rigid-ion Morse (force field) predicts that monoclinic Mg<sub>5</sub>ZnO<sub>6</sub> (space group #12) (biaxially strained by -1% in the (001) plane) has a strain-induced change in total energy of 2.092 meV/atom and an average in-plane stress (tensile positive) of -3.606 GPa.
MACE-MPA-0+D3(BJ) (machine-learned potential) predicts that cubic BaZrO3 (space group Pm-3m) (-1% biaxial strain in the (110) plane) has a strain-induced change in total energy of 2.885 meV/atom and an average in-plane stress (tensile positive) of -3.099 GPa.
DFT-LDA predicts that hexagonal MoSSe (space group #187) (+2% (0001) biaxial strain, out-of-plane dimension fixed) has a strain-induced change in total energy of 11.41 meV/atom and an average in-plane stress (tensile positive) of 5.009 GPa.
DFT (PBEsol) gives YSc4AlN6 (space group P4mm) (+2% biaxial strain in the (001) plane, other dimensions held) a strain-induced change in total energy of 12.23 meV/atom and an average in-plane stress (tensile positive) of 8.502 GPa.
r2SCAN meta-GGA predicts that rock-salt stannous telluride (biaxially strained by -1.5% in the (001) plane) has a strain-induced change in total energy of 6.316 meV/atom and an average in-plane stress (tensile positive) of -2.153 GPa.
PET-MAD-S 1.6 (machine-learned potential) predicts that B2 MgPd (uniaxial [001] strain of +1%) has a strain-induced change in total energy of 0.089 meV/atom and a σ<sub>uniaxial</sub> (tensile > 0) of 0.225 GPa.
PET-OMAD-S (machine-learned potential) predicts that cubic CsKSiF<sub>6</sub> (space group #216) (+1.5% axial strain along [110] at fixed cross-section) has a strain-induced change in total energy of 0.291 meV/atom and a σ<sub>uniaxial</sub> (tensile > 0) of 0.347 GPa.
MACE-MPA-0 (machine-learned potential) predicts that orthorhombic NbMnIrNi (space group #25) (uniaxial [100] strain of +1%) has a strain-induced change in total energy of 0.802 meV/atom and a σ<sub>uniaxial</sub> (tensile > 0) of 1.752 GPa.
PBE+D3(BJ) gives monoclinic indium(II) telluride (space group #12) (biaxially strained by +0.75% in the (001) plane) a strain-induced change in total energy of 0.589 meV/atom and an average in-plane stress (tensile positive) of 0.422 GPa.
MACE-MPA-0 (machine-learned potential) predicts that tetragonal CoNiSi<sub>4</sub> (space group #123) (biaxially strained by -3.6% in the (001) plane) has a strain-induced change in total energy of 21.29 meV/atom and an average in-plane stress (tensile positive) of -7.293 GPa.
rev-vdW-DF2 gives monoclinic ordered GeS<sub>0.25</sub>Se<sub>0.75</sub> (space group #6) (uniaxial [010] strain of -0.75%) a strain-induced change in total energy of 0.214 meV/atom and a σ<sub>uniaxial</sub> (tensile > 0) of -0.418 GPa.
DFT (PBEsol) gives monoclinic HfGe<sub>2</sub>Si<sub>3</sub>N<sub>8</sub> (space group #8) (+2.4% axial strain along [001] at fixed cross-section) a strain-induced change in total energy of 7.352 meV/atom and a σ<sub>uniaxial</sub> (tensile > 0) of 10.00 GPa.
SevenNet-l3i5 (machine-learned potential) predicts that monoclinic OsFeSb<sub>3</sub>As (space group #6) (uniaxial [010] strain of +1.5%) has a strain-induced change in total energy of 0.875 meV/atom and a σ<sub>uniaxial</sub> (tensile > 0) of 0.920 GPa.
r2SCAN meta-GGA gives In2GaP3 (space group Imm2) (+6.75% shear strain between [010] and [001]) a strain-induced change in total energy of 17.91 meV/atom and a τ of 3.566 GPa.
PET-MAD-S 1.6+D3(BJ) (machine-learned potential) predicts that anatase (titanium(IV) oxide) (biaxially strained by -2% in the (001) plane) has a strain-induced change in total energy of 8.211 meV/atom and an average in-plane stress (tensile positive) of -5.757 GPa.
PET-OMat-S (machine-learned potential) predicts that trigonal Hg<sub>4</sub>S<sub>2</sub>SeTe (space group #156) (-3% (11-20) biaxial strain, out-of-plane dimension fixed) has a strain-induced change in total energy of 17.28 meV/atom and an average in-plane stress (tensile positive) of -3.189 GPa.
PET-OMat-S+D3(BJ) (machine-learned potential) predicts that hexagonal ordered W<sub>0.5</sub>Mo<sub>0.5</sub>Se<sub>2</sub> (space group #187) (biaxially strained by +1.5% in the (0001) plane) has a strain-induced change in total energy of 5.944 meV/atom and an average in-plane stress (tensile positive) of 3.134 GPa.
PET-MAD-S 1.6+D3(BJ) (machine-learned potential) predicts that orthorhombic ordered W<sub>0.25</sub>Mo<sub>0.75</sub>Se<sub>2</sub> (space group #25) (applied [100]–[010] shear of +3.6%) has a strain-induced change in total energy of 0.948 meV/atom and a τ of 0.369 GPa.
r2SCAN meta-GGA predicts that monoclinic ZnI<sub>2</sub>O<sub>6</sub> (space group #4) (biaxially strained by +1.5% in the (001) plane) has a strain-induced change in total energy of 0.898 meV/atom and an average in-plane stress (tensile positive) of 0.919 GPa.
PET-MAD-S 1.6 (machine-learned potential) predicts that tetragonal SnSi<sub>2</sub> (space group #119) (biaxially strained by +1.6% in the (110) plane) has a strain-induced change in total energy of 4.005 meV/atom and an average in-plane stress (tensile positive) of 1.606 GPa.
MACE-MPA-0 (machine-learned potential) predicts that rhombohedral ordered Hg<sub>0.5</sub>Zn<sub>0.5</sub>Te (space group #160) (+3.6% (11-20) biaxial strain, out-of-plane dimension fixed) has a strain-induced change in total energy of 22.60 meV/atom and an average in-plane stress (tensile positive) of 2.795 GPa.
GFN1-xTB (tight binding) gives cubic nickel disilicide (space group #225) (uniaxial [001] strain of -3%) a strain-induced change in total energy of 1.058 meV/atom and a σ<sub>uniaxial</sub> (tensile > 0) of -0.394 GPa.
DFT (PBEsol) predicts that hexagonal BaTl<sub>2</sub> (space group #194) (biaxially strained by +0.5% in the (0001) plane) has a strain-induced change in total energy of 0.300 meV/atom and an average in-plane stress (tensile positive) of 0.412 GPa.
EAM (force field) gives ferrite (elemental iron) (biaxially strained by -1% in the (001) plane) a strain-induced change in total energy of 1.518 meV/atom and an average in-plane stress (tensile positive) of -2.048 GPa.